{"formula": "Ga2La2Te", "sg": "R-3m", "xc": "r2SCAN+rVV10", "shear modulus [GPa]": 45, "modulus of elasticity in tension [GPa]": 110}
{"formula": "Li2Zr3N4", "sg": "R-3m", "xc": "r²SCAN", "shear modulus [GPa]": 133, "modulus of elasticity in tension [GPa]": 320}
{"formula": "CdZn2BeTe4", "sg": "P-42m", "xc": "r2SCAN+rVV10", "shear modulus [GPa]": 24, "modulus of elasticity in tension [GPa]": 61}
{"formula": "Ga4O5", "sg": "C2/m", "xc": "r²SCAN", "shear modulus [GPa]": 47, "modulus of elasticity in tension [GPa]": 127}
{"formula": "CoPt2Al2", "sg": "I4/mmm", "xc": "PBEsol", "shear modulus [GPa]": 73, "modulus of elasticity in tension [GPa]": 196}
{"formula": "Hf3ScC4", "sg": "Pm-3m", "xc": "r²SCAN", "shear modulus [GPa]": 161, "modulus of elasticity in tension [GPa]": 390}
{"formula": "GaRu3Ge2", "sg": "Cmmm", "xc": "r²SCAN", "shear modulus [GPa]": 72, "modulus of elasticity in tension [GPa]": 196}
{"formula": "Hf2YRbO6", "sg": "P-31m", "xc": "r2SCAN+rVV10", "shear modulus [GPa]": 25, "modulus of elasticity in tension [GPa]": 65}
{"formula": "IrTi5O12", "sg": "I41md", "xc": "r2SCAN+U", "shear modulus [GPa]": 99, "modulus of elasticity in tension [GPa]": 260}
{"formula": "Nb8Al7MnO31F", "sg": "Pm", "xc": "r²SCAN", "shear modulus [GPa]": 73, "modulus of elasticity in tension [GPa]": 194}
{"formula": "Sc37Si30S7", "sg": "Cmm2", "xc": "r²SCAN", "shear modulus [GPa]": 58, "modulus of elasticity in tension [GPa]": 142}
{"formula": "NaGe2", "sg": "C2/m", "xc": "r²SCAN", "shear modulus [GPa]": 25, "modulus of elasticity in tension [GPa]": 59}